DFT results

V7Ru in Im-3m was studied in DFT-PBEsol, where its DOS near EF (about ±0.4 eV) equals 1.280 states/eV per atom.
The (110) surface of CoNiCu in P4mm (6.9 Å film) was studied in DFT-PBEsol, where its DOS near EF (about ±0.2 eV) equals 1.291 states/eV per atom, its spin polarization ratio near the Fermi energy equals -72.55 % and its maximum spin magnetic moment on a single atom equals 1.881 μB.
The (110) surface of Sr2Ta2O7 in C2/m (11.2 Å film) was studied in r2SCAN+D3(BJ), where its theoretical direct band gap equals 4.570 eV. In the lab, bulk Sr2Ta2O7 (Cmcm) shows a band gap of 4.5 eV.
Va_Sn⁰ (12-fold site) in ZrV6Sn4 in C2/m (33-atom cell) was studied in DFT-r2SCAN, where its DOS near EF (about ±0.4 eV) equals 0.665 states/eV per atom.
Within DD-r2SCANH, Sc_In in In2Ge2O7 in Fd-3m (1 in 8) is found to have a theoretical widest gap in the density of states around EF of 4.348 eV and a theoretical energy separation between the highest filled and lowest empty states of 4.348 eV. As measured, undoped In2Ge2O7 (C2/m) has a band gap of 4.43 eV.
The (110) surface of Sc2IrCo in Fm-3m (4.4 Å film) was studied in BEEF-vdW, where its theoretical energy band gap equals 0.00 eV.
V_Cu⁰ in ScTiCu4Al2 in Fddd (32-atom cell, from the pure elements) was studied in DFT (LDA) (remark: doubtful: it includes the strain energy of another functional's geometry), where its E_form equals 1.19 eV.
Within DFT-r2SCAN, Rh_Sb⁰ in Zr6RhSb2 in P31m (27-atom cell) is found to have a DOS near EF (about ±0.4 eV) of 0.835 states/eV per atom.
Within r2SCAN+D4, v_Ga⁰ (site 1 of 2) in InGa2Al4N7 in R3m (42-atom cell) is found to have a total magnetic moment per cell of 3 μB and a maximum spin magnetic moment on a single atom of 0.593 μB.
Within DFT-PBEsol, a neutral In-on-Al antisite (next to 4 As) in In4Al4P3As5 in Cm (32-atom cell) is found to have a theoretical widest gap in the density of states around EF of 0.773 eV and a theoretical energy separation between the highest filled and lowest empty states of 0.773 eV.
MgCd2Zn3O6 in P31m was studied in r2SCAN+D3(BJ), where its cell volume per atom equals 13.0 A^3/atom.
BaCuNiF6 in C2 was studied in DFT-HSE06, where its net magnetization equals 0.33 μ_B/atom.